First-principles data

Ni7Ti in P-6m2, no. 187, V(Ni)^0 defect (site 2 of 3), 24-atom simulation cell / r2SCAN / average DOS within approximately ±0.4 eV of the Fermi level: 1.074 states/eV per atom / spin polarization P close to the Fermi level: -54.77 % / largest atomic spin magnetic moment: 0.724 μ_B
BaGeIr in P2_13, no. 198, Cs(Ba) defect, 1 in every 8 substituted / r²SCAN+SOC / average DOS within approximately ±0.4 eV of the Fermi level: 0.584 states/eV per atom
IrO7Y3 in Cmcm, no. 63 / AM05 / average DOS within approximately ±0.4 eV of the Fermi level: 0.407 states/eV per atom / spin polarization P close to the Fermi level: -30.02 % / largest atomic spin magnetic moment: 1.011 μ_B
AgMnS4Zn2 in I-42m, no. 121, Al(Zn) defect, 1 in every 8 substituted / HSE06 / average DOS within approximately ±0.4 eV of the Fermi level: 0.215 states/eV per atom / spin polarization P close to the Fermi level: 95.87 % / total spin moment per cell: 17 μ_B / largest atomic spin magnetic moment: 4.315 μ_B
CuMgPtSc in F-43m, no. 216 / HSE06 / average DOS within approximately ±0.4 eV of the Fermi level: 0.466 states/eV per atom
CSeTiZr in P6_3mc, no. 186, V(C)^0 defect, 32-atom simulation cell / MS0 / average DOS within approximately ±0.4 eV of the Fermi level: 0.409 states/eV per atom
IrNbTa2 in P4_2/mmc, no. 131 / HISS / average DOS within approximately ±0.4 eV of the Fermi level: 0.364 states/eV per atom
In2La6NO in Fm-3m, no. 225, V(La)^0 defect, 40-atom simulation cell / HSE06 / average DOS within approximately ±0.4 eV of the Fermi level: 0.456 states/eV per atom